{"compound": "D022 TaAl₃", "system": "electron transport", "method": "r2SCAN + spin-orbit coupling", "remark": "The undoped crystal's own electrons and holes change the coefficient by 10 μV/K or more up to 10²¹ per cm³ at 300 K, up to 10²¹ at 600 K and up to 10²¹ at 900 K, and the second set's often at heavier doping and lower temperature too. Those values hang on the overlap, and on giving electrons and holes the same relaxation time. HSE06 gives these bands no gap", "Seebeck coefficient S at T = 600 K and doping concentration 1e+18 cm⁻³ [uV/K]": -7, "Seebeck coefficient S at T = 600 K and doping concentration 1e+19 cm⁻³ [uV/K]": -7, "Seebeck coefficient S at T = 600 K and doping concentration 1e+20 cm⁻³ [uV/K]": -12, "Seebeck coefficient S at T = 600 K and doping concentration 1e+21 cm⁻³ [uV/K]": -34}
{"compound": "BiCuO2", "space_group": "C2/m", "system": "holes", "method": "r2SCAN + spin-orbit coupling", "remark": "The undoped crystal's own electrons and holes change the coefficient by 10 μV/K or more up to 10¹⁹ per cm³ at 900 K, and the second set's often at heavier doping and lower temperature too. Those values, of which some even have their sign reversed, hang on the gap, and on giving electrons and holes the same relaxation time. r2SCAN usually makes a gap too narrow. HSE06 gives these bands a gap of 1.86 eV", "Seebeck coefficient S at T = 600 K and doping concentration 1e+18 cm⁻³ [uV/K]": 795, "Seebeck coefficient S at T = 600 K and doping concentration 1e+19 cm⁻³ [uV/K]": 601, "Seebeck coefficient S at T = 600 K and doping concentration 1e+20 cm⁻³ [uV/K]": 403, "Seebeck coefficient S at T = 600 K and doping concentration 1e+21 cm⁻³ [uV/K]": 205}
{"compound": "Ba6OSe3S2", "space_group": "C2/m", "system": "holes", "method": "r2SCAN + spin-orbit coupling", "Seebeck coefficient S at T = 600 K and doping concentration 1e+18 cm⁻³ [uV/K]": 673, "Seebeck coefficient S at T = 600 K and doping concentration 1e+19 cm⁻³ [uV/K]": 476, "Seebeck coefficient S at T = 600 K and doping concentration 1e+20 cm⁻³ [uV/K]": 290, "Seebeck coefficient S at T = 600 K and doping concentration 1e+21 cm⁻³ [uV/K]": 140}
{"compound": "CaBi2HfO6", "space_group": "R3", "system": "holes", "method": "HSE06 + spin-orbit coupling", "remark": "The holes are so heavy that they may hop rather than move in bands, which the calculation assumes", "Seebeck coefficient S at T = 600 K and doping concentration 1e+18 cm⁻³ [uV/K]": 801, "Seebeck coefficient S at T = 600 K and doping concentration 1e+19 cm⁻³ [uV/K]": 603, "Seebeck coefficient S at T = 600 K and doping concentration 1e+20 cm⁻³ [uV/K]": 405, "Seebeck coefficient S at T = 600 K and doping concentration 1e+21 cm⁻³ [uV/K]": 206}
{"compound": "NaNdSe₂", "space_group": "No. 166", "system": "p-type transport", "method": "HSE06", "Seebeck coefficient S at T = 600 K and doping concentration 1e+18 cm⁻³ [uV/K]": 697, "Seebeck coefficient S at T = 600 K and doping concentration 1e+19 cm⁻³ [uV/K]": 499, "Seebeck coefficient S at T = 600 K and doping concentration 1e+20 cm⁻³ [uV/K]": 302, "Seebeck coefficient S at T = 600 K and doping concentration 1e+21 cm⁻³ [uV/K]": 124}
{"compound": "CaTe₂O₅", "space_group": "No. 14", "system": "p-type transport", "method": "r2SCAN + spin-orbit coupling", "Seebeck coefficient S at T = 600 K and doping concentration 1e+18 cm⁻³ [uV/K]": 752, "Seebeck coefficient S at T = 600 K and doping concentration 1e+19 cm⁻³ [uV/K]": 554, "Seebeck coefficient S at T = 600 K and doping concentration 1e+20 cm⁻³ [uV/K]": 356, "Seebeck coefficient S at T = 600 K and doping concentration 1e+21 cm⁻³ [uV/K]": 163}
{"compound": "Sr₂MgSb₂", "space_group": "No. 36", "system": "p-type transport", "method": "HSE06 + spin-orbit coupling", "Seebeck coefficient S at T = 600 K and doping concentration 1e+18 cm⁻³ [uV/K]": 554, "Seebeck coefficient S at T = 600 K and doping concentration 1e+19 cm⁻³ [uV/K]": 357, "Seebeck coefficient S at T = 600 K and doping concentration 1e+20 cm⁻³ [uV/K]": 176, "Seebeck coefficient S at T = 600 K and doping concentration 1e+21 cm⁻³ [uV/K]": 49}
{"compound": "SrTi₄(PO₄)₆", "space_group": "No. 148", "system": "electron transport", "method": "r2SCAN + spin-orbit coupling", "remark": "The electrons are so heavy that they may hop rather than move in bands, which the calculation assumes", "Seebeck coefficient S at T = 600 K and doping concentration 1e+18 cm⁻³ [uV/K]": -858, "Seebeck coefficient S at T = 600 K and doping concentration 1e+19 cm⁻³ [uV/K]": -659, "Seebeck coefficient S at T = 600 K and doping concentration 1e+20 cm⁻³ [uV/K]": -461, "Seebeck coefficient S at T = 600 K and doping concentration 1e+21 cm⁻³ [uV/K]": -262}
{"compound": "La₂GaN₃", "space_group": "No. 15", "system": "p-type transport", "method": "r2SCAN + spin-orbit coupling", "Seebeck coefficient S at T = 600 K and doping concentration 1e+18 cm⁻³ [uV/K]": 709, "Seebeck coefficient S at T = 600 K and doping concentration 1e+19 cm⁻³ [uV/K]": 511, "Seebeck coefficient S at T = 600 K and doping concentration 1e+20 cm⁻³ [uV/K]": 316, "Seebeck coefficient S at T = 600 K and doping concentration 1e+21 cm⁻³ [uV/K]": 141}
{"compound": "Cu₂CdGeTe₂S₂", "space_group": "No. 42", "system": "electron transport", "method": "HSE06 + spin-orbit coupling", "Seebeck coefficient S at T = 600 K and doping concentration 1e+18 cm⁻³ [uV/K]": -441, "Seebeck coefficient S at T = 600 K and doping concentration 1e+19 cm⁻³ [uV/K]": -251, "Seebeck coefficient S at T = 600 K and doping concentration 1e+20 cm⁻³ [uV/K]": -100}
{"compound": "MgAl2Cl8", "space_group": "C2/c", "system": "holes", "method": "r2SCAN + spin-orbit coupling", "remark": "The holes are so heavy that they may hop rather than move in bands, which the calculation assumes", "Seebeck coefficient S at T = 600 K and doping concentration 1e+18 cm⁻³ [uV/K]": 810, "Seebeck coefficient S at T = 600 K and doping concentration 1e+19 cm⁻³ [uV/K]": 612, "Seebeck coefficient S at T = 600 K and doping concentration 1e+20 cm⁻³ [uV/K]": 414, "Seebeck coefficient S at T = 600 K and doping concentration 1e+21 cm⁻³ [uV/K]": 215}
{"compound": "GaNbO₄", "space_group": "No. 30", "system": "p-type transport", "method": "r2SCAN + spin-orbit coupling", "Seebeck coefficient S at T = 600 K and doping concentration 1e+18 cm⁻³ [uV/K]": 750, "Seebeck coefficient S at T = 600 K and doping concentration 1e+19 cm⁻³ [uV/K]": 551, "Seebeck coefficient S at T = 600 K and doping concentration 1e+20 cm⁻³ [uV/K]": 353, "Seebeck coefficient S at T = 600 K and doping concentration 1e+21 cm⁻³ [uV/K]": 158}